First-principles data

At the r2SCAN on r2SCAN+rVV10 geometries level, a C atom (bonded to 2 H and C, and to Hf of the surface) of intact adsorbed C2H4 on clean monoclinic HfO2(001) slab (surface coverage 0.95 nm⁻²) (remark: the surface is metastable, as it has a lower form; a bond of the surface opens) shows a Q_Bader of C (ground state) of -0.50 e, a C Bader charge (core-hole state, incl. hole charge) of -1.23 e and a Bader electrons gained by the adsorbate upon core-hole creation (overestimates the charge transfer) of 0.34.

According to r2SCAN on r2SCAN+rVV10 geometries, a C atom (in COS; bonded to O and S, and to C of the surface) of reacted COS (turned into C2H3OS (with CH3 from the slab, on Si)) on trimethylsilylated α-cristobalite SiO2(101) (2.4 OSiMe3/nm², 2.4 OH/nm²) (surface coverage 0.61 nm⁻²) (remark: one of several forms of this termination; other products may be lower) has a Q_Bader of C (ground state) of 0.24 e.

According to r2SCAN on r2SCAN+rVV10 geometries, a C atom (bonded to H, 2 C and Ru, and to Ni of the surface) of intact adsorbed Ru(EtCp)2 on bare Pnma-NiSi(010) (shortest cell edge along b) (surface coverage 0.44 nm⁻²) (remark: the thin slab distorts; the surface is metastable, as it has a lower form; partly dissociated, with a bond stretched by over 18%) has a Q_Bader of C (ground state) of -0.23 e, a C Bader charge (core-hole state, incl. hole charge) of -1.18 e and a Bader electrons gained by the adsorbate upon core-hole creation (overestimates the charge transfer) of 0.74.

According to r2SCAN on r2SCAN+rVV10 geometries, a C atom (in C11H22HfN3; bonded to 3 H and N; one of 6 alike) of reacted HfCp(NMe2)3 (split into C11H22HfN3 (on N and Si) and H (on N)) on bare β-Si3N4 (0001) surface (surface coverage 0.67 nm⁻²) (remark: the surface is metastable, as it has a lower form; other products may be lower) has a Q_Bader of C (ground state) of 0.30 e, a C Bader charge (core-hole state, incl. hole charge) of -0.81 e, a Bader electrons gained by the adsorbate upon core-hole creation (overestimates the charge transfer) of 0.15 and a peak-to-peak variation of the initial-state carbon 1s shift among like atoms of 0.60 eV.

At the DFT (r2SCAN) level, a pair made of arsenic replacing silicon and scandium replacing silicon (As(Si)–Sc(Si)) in 4H-SiC in P6_3mc (4H stacking, defect charge 0, Si site with 4×C at 1.89 to 1.90 Å plus Si site with 4×C at 1.88 to 1.89 Å) shows a net Bader charge of one carbon atom located 1.2 Å from the centre of the defect of -2.14 e, a q_Bader(C) averaged over 2 atoms 2.5 Å from the defect center of -2.25 e, a q_Bader(C) averaged over 2 atoms 2.6 Å from the defect center of -2.65 e, a q_Bader(Si) averaged over 2 atoms 2.7 Å from the defect center of 2.74 e, a net Bader charge of one carbon atom located 3.4 Å from the centre of the defect of -2.27 e and a net Bader charge of one carbon atom located 3.5 Å from the centre of the defect of -2.65 e.

At the r2SCAN on r2SCAN+rVV10 geometries level, a C atom (in C6H19AlN3; bonded to 3 H and N; C-N 1.45 Å; one of 4 alike) of reacted Al(NMe2)3 (turned into C6H19AlN3 (with H from the slab, on O)) on Si(100)(2×1) with 0.5 ML OH and 0.5 ML H paired on each dimer, with OH confined to one side of the row (surface coverage 0.85 nm⁻²) (remark: the surface is metastable, as it has a lower form; other products may be lower) shows a Q_Bader of C (ground state) of 0.41 e, a C Bader charge (core-hole state, incl. hole charge) of -0.73 e, a Bader electrons gained by the adsorbate upon core-hole creation (overestimates the charge transfer) of 0.07 and a peak-to-peak variation of the initial-state carbon 1s shift among like atoms of 0.19 eV.

At the r2SCAN on r2SCAN+rVV10 geometries level, a C atom (bonded to 2 O and C) of intact adsorbed EtCOOH on p(2×2) asymmetric-dimer reconstruction of clean Ge(100) (surface coverage 0.78 nm⁻²) (remark: less sure, as electrons probably drifted into a level that the hole pulls down) shows a C Bader charge (core-hole state, incl. hole charge) of 0.39 e and a Bader electrons gained by the adsorbate upon core-hole creation (overestimates the charge transfer) of 0.72.

According to r2SCAN on r2SCAN+rVV10 geometries, a C atom (in a molecule with no bond to the surface; bonded to H, 2 C and Ru; one of 5 alike) of intact adsorbed (2,4-dimethylpentadienyl)(ethylcyclopentadienyl)ruthenium on hydroxylated α-Al2O3(0001) termination with 15.3 μ-OH/nm² (surface coverage 0.73 nm⁻²) has a Q_Bader of C (ground state) of -0.10 e, a C Bader charge (core-hole state, incl. hole charge) of -1.22 e, a Bader electrons gained by the adsorbate upon core-hole creation (overestimates the charge transfer) of 0.06 and a peak-to-peak variation of the initial-state carbon 1s shift among like atoms of 0.31 eV.

According to r2SCAN on r2SCAN+rVV10 geometries, a C atom (bonded to N and 2 C) of intact adsorbed aniline on (0001)-oriented hexagonal La2O3 with a hydroxylated surface carrying 10.0 OH sites per nm² (surface coverage 0.83 nm⁻²) (remark: one of several forms of this termination; the surface is metastable, as it has a lower form; a bond of the surface opens) has a Q_Bader of C (ground state) of 0.40 e.

According to r2SCAN on r2SCAN+rVV10 geometries, a C atom (bonded to 3 H and C; one of 4 alike) of intact adsorbed SiH3(NiPr2) on hydroxylated m-ZrO2(-111) slab with 4.5 bridge-bonded OH per nm² of surface (surface coverage 0.75 nm⁻²) (remark: a bond of the surface opens) has a Q_Bader of C (ground state) of 0.06 e, a C Bader charge (core-hole state, incl. hole charge) of -1.08 e, a Bader electrons gained by the adsorbate upon core-hole creation (overestimates the charge transfer) of 0.13 and a peak-to-peak variation of the initial-state carbon 1s shift among like atoms of 0.44 eV.

At the r2SCAN on r2SCAN+rVV10 geometries level, a C atom (bonded to 2 F and C, and to As of the surface) of intact adsorbed hexafluorobutadiene on bare GaAs(110) (coverage 0.74 per nm²) shows a Q_Bader of C (ground state) of 0.96 e, a C Bader charge (core-hole state, incl. hole charge) of 0.14 e and a Bader electrons gained by the adsorbate upon core-hole creation (overestimates the charge transfer) of 0.54.

At the r2SCAN on r2SCAN+rVV10 geometries level, a C atom (in C2H5; bonded to 3 H and C) of the adsorbed product of the step ZnEt2 → ZnEt* + Et* on clean (110) surface of copper (surface coverage 0.93 nm⁻²) (remark: the product may have lower forms) shows a Q_Bader of C (ground state) of 0.01 e, a C Bader charge (core-hole state, incl. hole charge) of -1.12 e and a Bader electrons gained by the adsorbate upon core-hole creation (overestimates the charge transfer) of 0.51.

At the r2SCAN on r2SCAN+rVV10 geometries level, a C atom (bonded to 3 H and C; one of 3 alike) of intact adsorbed (3-aminopropyl)triethoxysilane on clean (110) surface of molybdenum (surface coverage 0.65 nm⁻²) (remark: the hole is probably overscreened in this small cell) shows a C Bader charge (core-hole state, incl. hole charge) of -1.11 e and a Bader electrons gained by the adsorbate upon core-hole creation (overestimates the charge transfer) of 0.47.

At the DFT (r2SCAN) level, interstitial carbon (C(i)) in TaSi2 in P6_222 (ground-state configuration, C adjacent to 2 Si and 1 Ta) shows a partial charge on carbon from Bader analysis of -2.38 e and a V_Bader(C) of 12.0 Å³.

At the r2SCAN on r2SCAN+rVV10 geometries level, a C atom (in C16H40N4Ta, which has no bond to the surface; bonded to 2 H, N and C; one of 6 alike) of reacted Ta(NtBu)(NEt2)3 (turned into C16H40N4Ta (with H from the slab, with no bond to the surface)) on H/Ru(0001) (1 ML, fcc hollow) (surface coverage 0.63 nm⁻²) (remark: other products may be lower; the hole is probably overscreened in this small cell; a charge-transfer final state, so the main line may lie higher) shows a C Bader charge (core-hole state, incl. hole charge) of -0.76 e and a Bader electrons gained by the adsorbate upon core-hole creation (overestimates the charge transfer) of 0.48.